DFT results

Formula & System & Functional & Remark & ΔN$_{Bader}$ of the electrode due to the defect (positive for electrons gained) & Q$_{Bader}$(Al) [e] \\
\hline
Al in place of Zr in the a-ZrO$_2$ stack between TiN(001) electrodes, with an added 5.2 O/nm² & 2.5 Å from the outermost atomic plane of the electrode at interface 1, coordinated by 1 N and 6 O, 8.6×10¹³ cm⁻² & LAK & one site in one model & -0.40 & 2.59 \\